Computed values

compound; symmetry; system; method; remark; result
m-zirconium dioxide; -; (Y_Zr + C_O) complex, defect charge 0, O site with CN = 3, C1 point symmetry; RPBE at r2SCAN's lattice; -; C-O bond distance at the defect site 1.445 Å
low-density non-crystalline InGaZnO₄ (mass density 5.53 g/cm³); -; "O atom (bonded to 2 Ga and 1 Zn; 3.47 Å from the defect) at interstitial H (charge +1; as a hydroxyl; nearest metals In at 2.7 Å, In at 2.8 Å, In at 3.0 Å, Ga at 3.2 Å and Ga at 3.3 Å)"; DFT (r2SCAN); "such values missed their lab check; a learned potential made the glass; includes a lasting rearrangement of the glass"; "¹⁷O QCC (C_Q) 5.56 MHz; quadrupolar asymmetry 0.47"
HfO2; Pca21; N on O's site next to Y on Hf's site, charge +2, at a 3-fold site of O, C1 symmetry, local vibrational mode: the only one; RPBE at r2SCAN's lattice; its lab check passed, but had no case like this; ν_harm 914 cm⁻¹
the reaction Rh(hfac)(CO)2(g) + 2 HCOOH(g) → Rh(s) + CF3CHO(g) + 7 CO(g) + 1/2 H2(g) + 3 HF(g); -; hfac: hexafluoroacetylacetonate; r2SCAN+rVV10//rev-vdW-DF2; this method missed its lab check, putting depositions too far uphill; "reaction energy without zero-point or thermal corrections 6.75 eV; ΔG_rxn (200 °C, each gas at 1 bar) -0.21 eV; ΔG_rxn (300 °C, each gas at 1 bar) -1.51 eV; ΔG_rxn (400 °C, each gas at 1 bar) -2.80 eV"
subsurface O interstitial in Pd(111); -; least strongly bound atom of the O adlayer (10.1 nm⁻², 6 per cell), lowest-energy site at a depth of 2.15 to 4.3 Å, other adatoms remaining on the surface; rev-vdW-DF2; this method missed its lab check on pure metals; relative energy vs. surface O 0.77 eV
MoC (molybdenum monocarbide); P-6m2; tin diffusion via vacancies, substitutional on the C site, paired with a C vacancy, chemical potentials limited by the elemental phases or spontaneous vacancy formation, competing compounds neglected; DFT (r2SCAN); "this method missed its lab check; an upper bound; diffusion in real samples may be far faster"; "E_a for diffusion, equilibrium c_v, Mo-rich 4.30 eV; E_a for diffusion, equilibrium c_v, C-rich 4.73 eV"
reaction Ni(CH2CHCH2)(Cp)* → Ni(Cp)* + CH2CHCH2* on Al/Ni-terminated NiAl(110) precovered with 22.4 Ni per nm²; -; 0.94 nm² surface supercell; RPBE//rev-vdW-DF2; "the surface itself rearranges; the layer rearranges into a higher form than its reference, and a lower one may exist; only an estimate, as no saddle converged"; apparent activation barrier, referenced to the gas-phase reactant -1.20 eV
C on Si's site near the interface of nitrided SiO2 on the polar faces of 4H-SiC; -; 0.7 Å into the 4H-SiC from interface 1, the Si face, (0001), of 4H-SiC against nitrided SiO2, at a site bonded to 3 C + 1 N; hybrid DFT (HSE06); "one site in one model; a metastable level; this method missed its lab check"; "defect level (0/-1) above E_V of 4H-SiC 3.12 eV; 0/-1 transition level below the CBM of 4H-SiC 0.02 eV; Fermi level above the amorphous SiO₂ VBM at which charge states 0 and -1 have equal formation energy 5.67 eV; thermodynamic transition level (0/-1), energy below the conduction band minimum of amorphous SiO₂ 1.80 eV; defect level (-1/-2) above E_V of 4H-SiC 3.11 eV; -1/-2 transition level below the CBM of 4H-SiC 0.02 eV"
reaction MoH2(EtCp)2* + O* → MoH2(EtCp)* + cyclo[C(CH2CH3)(O)CHCHCHCH]* on Mo(110) precovered with 9.1 O per nm²; -; 1.75 nm² surface supercell; RPBE//rev-vdW-DF2; "an adsorbate's ring lies on the surface, and has nearly left its metal; the barrier may be too low, as DFT didn't follow the whole path; DFT didn't follow the whole path"; ΔE‡ from the separately adsorbed reactants 1.99 eV
H overlayer of adatoms on Al-terminated Ni₂Al₃(10-11); -; 1.21 nm² surface supercell; optB88-vdW//rev-vdW-DF2; "not checked against measurements; the surface itself rearranges; at best metastable in rev-vdW-DF2"; average formation energy per adsorbate at a coverage of 24.0 nm⁻², relative to gas-phase H₂ -0.03 eV
amorphous In-Ga-Zn oxide (In:Ga:Zn = 3:2:1); -; "O atom (bonded to 2 In and 2 Ga; 3.27 Å from the defect) at an O vacancy with one H 3.5 Å away (charge -1; as H on metal; the missing O was bonded to 1 Ga and 3 Zn; the metals nearest to the vacant site are Zn at 1.5 Å, Ga at 1.7 Å, Zn at 2.0 Å, In at 3.3 Å and Ga at 3.5 Å)"; DFT (r2SCAN); "not checked against measurements; a learned potential made the glass; metals trap two of the electrons, and in HSE06 such forms are almost never as stable as charge +1; without the cell's charged background, about 0.2 eV higher per unit of positive charge; with the core hole its sign may differ"; "initial-state O 1s core-level shift (CLS) from the mean O binding energy in the defect-free film 0.66 eV; initial-state O 1s core-level binding energy shift relative to the same atom in the defect-free structure 0.00 eV"
the bcc Mo(110) / Ca-terminated CrB-type CaSi(010) junction; -; listed from the bottom up, matched at 15:6 surface cells, strained by up to 0.5%, each crystal's close-packed rows turned from the last one's by 19°; LAK + Landauer transport; "the same calculation in r2SCAN missed its lab check on sharp joins of pure metals; an idealized interface; a layer is distorted or partly rebuilt; may not be converged; sensitive to the cell, as the crystal has few channels; a lower structure may exist"; "ASR (area-specific resistance) 19.2 fΩ m²; ⟨R⟩ from the top CaSi side 69.8 %; Landauer conductance per unit area 0.04310 ×10¹⁵ S/m²"
amorphous In-Ga-Zn oxide (In:Ga:Zn = 2:1:2); -; "Zn atom (bonded to 3 O and 1 H; to 4 O without the defect; 1.77 Å from the defect) at an O vacancy holding one H (charge +1; as H on metal; the missing O was bonded to 1 In, 1 Ga and 1 Zn; nearest metals Ga at 1.9 Å, Zn at 2.2 Å, Zn at 2.7 Å, In at 3.0 Å and Ga at 3.7 Å)"; DFT (r2SCAN); "such values missed their lab check; a learned potential made the glass; the sign means little, as η is near 1"; "⁶⁷Zn quadrupole coupling constant (C_Q) 21.9 MHz; quadrupolar asymmetry 0.94"
gaseous Fe(CO)2(NO)2; -; name: dicarbonyldinitrosyliron; binary-encounter-Bethe (BEB) theory on Hartree-Fock orbitals with an ωB97M-V threshold; "not checked against measurements; its ionization threshold is unsure; spin-contaminated"; "electron collisional ionisation rate coefficient in a Maxwellian plasma with kT_e = 2 eV 2.3e-16 m³/s; electron collisional ionisation rate coefficient in a Maxwellian plasma with kT_e = 3 eV 1.6e-15 m³/s; electron collisional ionisation rate coefficient in a Maxwellian plasma with kT_e = 5 eV 1.1e-14 m³/s; electron collisional ionisation rate coefficient in a Maxwellian plasma with kT_e = 10 eV 6.2e-14 m³/s"
clean InN(11-20) surface; -; "reaction In(CH3)3(g) → In(CH3)2* + CH3* (dissociative adsorption; In(CH3)2 goes to the N atom and CH3 to the In atom) at two bonded surface atoms (bare In and bare N), surface cell area 1.40 nm²"; r2SCAN+rVV10; -; "In–N distance for the bond formed in the reaction, in the product 2.12 Å; C–In distance for the bond formed in the reaction, in the product 2.17 Å"
sinoite (disilicon dinitride oxide); -; B_Si, charge +1, C1 symmetry, local vibrational mode: the 2nd highest of 3, mostly of atoms other than the defect's B, in a phonon gap; DFT (r2SCAN); its lab check passed, but had no case like this; "ν_harm 826 cm⁻¹; harmonic LVM frequency for ¹⁰B instead of ¹¹B at the defect B site 831 cm⁻¹"